reaction Rh(MeCp)(chd)* → Rh(chd)* + (MeCp)* on Rh(111) precovered with 1.3 (MeCp) per nm², 1.57 nm² cell, chd: 1,3-cyclohexadiene by RPBE//rev-vdW-DF2 (remark: any barrier to entering the layer is left out; the saddle is mainly another motion than the bond's breaking) → energy of the transition state relative to the gas-phase reactant 1.86 eV